{"formula": "hydrolytic cleavage of the B–N bond of the BN cluster B(OH)2-NHBH2 in aqueous solution", "case": "3 further explicit waters, in pure water, associative path", "xc": "ωB97M-V/SMD//B3LYP-D4", "remark": "this method missed its lab check; a structure keeps a stray imaginary mode", "Gibbs energy of the first intermediate relative to the separated reactants (adduct, 25 °C) [kJ/mol]": 43.3}